Calculated properties

With DFT (r2SCAN), we obtain for MnPtAl (space group P63/mmc) an unsigned quadrupole coupling constant (QCC) of Al of 11.1 MHz and a highest nuclear quadrupole resonance frequency of aluminum of 3.33 MHz.

Calculations on LaHfNbO<sub>6</sub> (space group P-31c, #163) with DFT (r2SCAN) yield an unsigned quadrupole coupling constant (QCC) of Hf of 823 MHz, a highest nuclear quadrupole resonance frequency of hafnium of 176 MHz, an electric field gradient V<sub>zz</sub> at Nb of 2.13 ×10²¹ V/m², a η of the EFG at Nb of 0.00, an unsigned quadrupole coupling constant (QCC) of Nb of 16.5 MHz and a highest nuclear quadrupole resonance frequency of niobium of 2.75 MHz.

With r2SCAN+U, we obtain for NiAu<sub>2</sub>GaO<sub>4</sub> (space group P-3m1, #164) an unsigned quadrupole coupling constant (QCC) of Ga of 15.1 MHz and a highest nuclear quadrupole resonance frequency of gallium of 7.57 MHz.

Calculations on Cs<sub>2</sub>RbScF<sub>6</sub> (space group I4/m, #87) with DFT (r2SCAN) yield an unsigned quadrupole coupling constant (QCC) of Rb of 0.863 MHz, a highest nuclear quadrupole resonance frequency of rubidium of 0.432 MHz, an electric field gradient V<sub>zz</sub> at Sc of 0.124 ×10²¹ V/m², a η of the EFG at Sc of 0.00, an unsigned quadrupole coupling constant (QCC) of Sc of 0.659 MHz and a highest nuclear quadrupole resonance frequency of scandium of 0.141 MHz.

With DFT (r2SCAN), we obtain for KCoCrSe<sub>3</sub> (space group P2<sub>1</sub>/m, #11) an unsigned quadrupole coupling constant (QCC) of Co of 14.0 MHz, a highest nuclear quadrupole resonance frequency of cobalt of 2.76 MHz, an electric field gradient V<sub>zz</sub> at Cr of 1.61 ×10²¹ V/m², a η of the EFG at Cr of 0.19, an unsigned quadrupole coupling constant (QCC) of Cr of 5.86 MHz and a highest nuclear quadrupole resonance frequency of chromium of 2.95 MHz.

With DFT (r2SCAN), we obtain for CaCoN (space group P4<sub>2</sub>/mmc, #131) an unsigned quadrupole coupling constant (QCC) of Co of 11.0 MHz, a highest nuclear quadrupole resonance frequency of cobalt of 2.30 MHz, an electric field gradient V<sub>zz</sub> at N of -2.24 ×10²¹ V/m², a η of the EFG at N of 0.31, an unsigned quadrupole coupling constant (QCC) of N of 1.11 MHz and a highest nuclear quadrupole resonance frequency of nitrogen of 0.916 MHz.

With DFT (r2SCAN), we obtain for SrHfS3 (space group C2/m) an unsigned quadrupole coupling constant (QCC) of Hf of 514 MHz and a highest nuclear quadrupole resonance frequency of hafnium of 102 MHz.

Calculations on SrCa2MgAg4 (space group R-3m) with DFT (r2SCAN) yield an unsigned quadrupole coupling constant (QCC) of Ca of 2.12 MHz, a highest nuclear quadrupole resonance frequency of calcium of 0.455 MHz, an electric field gradient V<sub>zz</sub> at Mg of -0.20 ×10²¹ V/m², a η of the EFG at Mg of 0.00, an unsigned quadrupole coupling constant (QCC) of Mg of 0.971 MHz and a highest nuclear quadrupole resonance frequency of magnesium of 0.291 MHz.

With DFT (r2SCAN), we obtain for TaIrZn (space group Cmcm, #63) an unsigned quadrupole coupling constant (QCC) of Zn of 26.6 MHz and a highest nuclear quadrupole resonance frequency of zinc of 7.98 MHz.

Calculations on Sc<sub>6</sub>AsP<sub>3</sub>S<sub>2</sub> (space group C2/m, #12) with DFT (r2SCAN) yield an unsigned quadrupole coupling constant (QCC) of S of 0.538 MHz and a highest nuclear quadrupole resonance frequency of sulfur of 0.295 MHz.

Calculations on UHCl<sub>2</sub> (space group P6<sub>3</sub>/mmc, #194) with r2SCAN+rVV10 yield an unsigned quadrupole coupling constant (QCC) of Cl of 1.21 MHz and a highest nuclear quadrupole resonance frequency of chlorine of 0.624 MHz.

Calculations on C<sub>12</sub>H<sub>8</sub>Cl<sub>2</sub>CuN<sub>4</sub> (space group P2<sub>1</sub>/c, #14) with r2SCAN+rVV10 yield an unsigned quadrupole coupling constant (QCC) of Cl of 22.5 MHz and a highest nuclear quadrupole resonance frequency of chlorine of 11.6 MHz.

With DFT (r2SCAN), we obtain for Ba<sub>2</sub>InGa (space group Amm2, #38) an unsigned quadrupole coupling constant (QCC) of Ga of 19.4 MHz and a highest nuclear quadrupole resonance frequency of gallium of 9.72 MHz.

With r2SCAN+U+rVV10, we obtain for HgCrSbCl<sub>6</sub> (space group P312, #149) an unsigned quadrupole coupling constant (QCC) of Sb of 32.3 MHz, a highest nuclear quadrupole resonance frequency of antimony of 9.69 MHz, an electric field gradient V<sub>zz</sub> at Cl of -12.1 ×10²¹ V/m², a η of the EFG at Cl of 0.34, an unsigned quadrupole coupling constant (QCC) of Cl of 23.9 MHz and a highest nuclear quadrupole resonance frequency of chlorine of 12.2 MHz.

With DFT (r2SCAN), we obtain for MoPdPt (space group Pnma, #62) an unsigned quadrupole coupling constant (QCC) of Pd of 51.9 MHz and a highest nuclear quadrupole resonance frequency of palladium of 15.4 MHz.

With DFT (r2SCAN), we obtain for Y<sub>2</sub>AgCuO<sub>4</sub> (space group P-6m2, #187) an unsigned quadrupole coupling constant (QCC) of Cu of 48.0 MHz and a highest nuclear quadrupole resonance frequency of copper of 24.0 MHz.

Calculations on BaCuP (space group P-6m2) with DFT (r2SCAN) yield an unsigned quadrupole coupling constant (QCC) of Cu of 71.4 MHz, a highest nuclear quadrupole resonance frequency of copper of 35.7 MHz, an electric field gradient V<sub>zz</sub> at P of -2.31 ×10²¹ V/m² and a η of the EFG at P of 0.00.

Calculations on Ca4Bi2Sb (space group I-42d) with r2SCAN+rVV10 yield an unsigned quadrupole coupling constant (QCC) of Bi of 172 MHz, a highest nuclear quadrupole resonance frequency of bismuth of 28.3 MHz, an electric field gradient V<sub>zz</sub> at Sb of 5.20 ×10²¹ V/m², a η of the EFG at Sb of 0.00, an unsigned quadrupole coupling constant (QCC) of Sb of 68.2 MHz and a highest nuclear quadrupole resonance frequency of antimony of 20.5 MHz.

Calculations on Ti3MoZn (space group Cmcm) with DFT (r2SCAN) yield an unsigned quadrupole coupling constant (QCC) of Zn of 0.297 MHz and a highest nuclear quadrupole resonance frequency of zinc of 0.081 MHz.

Calculations on LaCu<sub>3</sub>S<sub>3</sub> (space group R-3, #148) with DFT (r2SCAN) yield an unsigned quadrupole coupling constant (QCC) of Cu of 9.72 MHz, a highest nuclear quadrupole resonance frequency of copper of 4.87 MHz, an electric field gradient V<sub>zz</sub> at S of 1.18 ×10²¹ V/m², a η of the EFG at S of 0.65, an unsigned quadrupole coupling constant (QCC) of S of 1.99 MHz and a highest nuclear quadrupole resonance frequency of sulfur of 1.06 MHz.

Calculations on Ta<sub>2</sub>Ni<sub>9</sub>Ge (space group P4/mmm, #123) with DFT (r2SCAN) yield an unsigned quadrupole coupling constant (QCC) of Ge of 1.77 MHz and a highest nuclear quadrupole resonance frequency of germanium of 0.295 MHz.

With DFT (r2SCAN), we obtain for CaCu2Al9 (space group I41/amd) an unsigned quadrupole coupling constant (QCC) of Cu of 2.46 MHz and a highest nuclear quadrupole resonance frequency of copper of 1.40 MHz.

Calculations on CeFeSiN (space group P4/nmm) with DFT (r2SCAN) yield an unsigned quadrupole coupling constant (QCC) of N of 0.074 MHz and a highest nuclear quadrupole resonance frequency of nitrogen of 0.056 MHz.

Calculations on Sr<sub>3</sub>Nb<sub>4</sub>O<sub>12</sub> (space group Im-3, #204) with DFT (r2SCAN) yield an unsigned quadrupole coupling constant (QCC) of Nb of 30.1 MHz, a highest nuclear quadrupole resonance frequency of niobium of 5.01 MHz, an electric field gradient V<sub>zz</sub> at O of -0.81 ×10²¹ V/m², a η of the EFG at O of 0.29, an unsigned quadrupole coupling constant (QCC) of O of 0.503 MHz and a highest nuclear quadrupole resonance frequency of oxygen of 0.148 MHz.

Calculations on K<sub>6</sub>Na<sub>3</sub>GaSb<sub>4</sub> (space group P6<sub>3</sub>/mmc, #194) with r2SCAN+rVV10 yield an unsigned quadrupole coupling constant (QCC) of Na of 0.993 MHz, a highest nuclear quadrupole resonance frequency of sodium of 0.568 MHz, an electric field gradient V<sub>zz</sub> at Ga of 12.2 ×10²¹ V/m², a η of the EFG at Ga of 0.00, an unsigned quadrupole coupling constant (QCC) of Ga of 50.3 MHz and a highest nuclear quadrupole resonance frequency of gallium of 25.1 MHz.

With DFT (r2SCAN), we obtain for ZrPdCuAl (space group P6<sub>3</sub>mc, #186) an unsigned quadrupole coupling constant (QCC) of Pd of 0.927 MHz, a highest nuclear quadrupole resonance frequency of palladium of 0.278 MHz, an electric field gradient V<sub>zz</sub> at Cu of -0.12 ×10²¹ V/m², a η of the EFG at Cu of 0.00, an unsigned quadrupole coupling constant (QCC) of Cu of 0.623 MHz and a highest nuclear quadrupole resonance frequency of copper of 0.312 MHz.

With r2SCAN+U, we obtain for K<sub>2</sub>CoF<sub>6</sub> (space group Fm-3m, #225) an unsigned quadrupole coupling constant (QCC) of Co of 150 MHz, a highest nuclear quadrupole resonance frequency of cobalt of 32.2 MHz, an electric field gradient V<sub>zz</sub> at F of 17.5 ×10²¹ V/m² and a η of the EFG at F of 0.15.

Calculations on CuMnAu<sub>2</sub>O<sub>6</sub> (space group C2/c, #15) with r2SCAN+U yield an unsigned quadrupole coupling constant (QCC) of Mn of 11.6 MHz and a highest nuclear quadrupole resonance frequency of manganese of 3.21 MHz.

With r2SCAN+rVV10, we obtain for orthorhombic RbSr2US5 (space group Immm) an unsigned quadrupole coupling constant (QCC) of Sr of 29.5 MHz and a highest nuclear quadrupole resonance frequency of strontium of 4.74 MHz.

Calculations on La3ZnGa (space group Cmcm) with DFT (r2SCAN) yield an unsigned quadrupole coupling constant (QCC) of Ga of 2.52 MHz and a highest nuclear quadrupole resonance frequency of gallium of 1.27 MHz.

Calculations on GdCrCl<sub>6</sub> (space group C2, #5) with r2SCAN+U+rVV10 yield an unsigned quadrupole coupling constant (QCC) of Cr of 2.28 MHz and a highest nuclear quadrupole resonance frequency of chromium of 1.18 MHz.

With DFT (r2SCAN), we obtain for Sr<sub>2</sub>GeO<sub>4</sub> (strontium orthogermanate) (space group I4/mmm, #139) an unsigned quadrupole coupling constant (QCC) of Ge of 35.6 MHz and a highest nuclear quadrupole resonance frequency of germanium of 5.93 MHz.